La2O2(CO3) (#40), holes by HSE06 + spin-orbit coupling => max. power factor/τ (T = 300 K) 13 ×10¹⁰ W/(m K² s), max. power factor/τ (T = 600 K) 24 ×10¹⁰ W/(m K² s), max. power factor/τ (T = 900 K) 30 ×10¹⁰ W/(m K² s)
RhAsSe (#198), holes by HSE06 + spin-orbit coupling => max. power factor/τ (T = 300 K) 30 ×10¹⁰ W/(m K² s), max. power factor/τ (T = 600 K) 70 ×10¹⁰ W/(m K² s), max. power factor/τ (T = 900 K) 110 ×10¹⁰ W/(m K² s)